Simulation summary

We ran EAM (force field) on Ta$_2$Ni$_3$ (P4/nmm) (+1% isotropic strain within the (001) plane) (remark: doubtful: it relaxed to a cell whose proportions differ from the given one's by over 8%) and found that its energy relative to the unstrained structure is 0.900 meV per atom and its direction-averaged in-plane stress σ$_{ip}$ (positive for tension) is 1.090 GPa.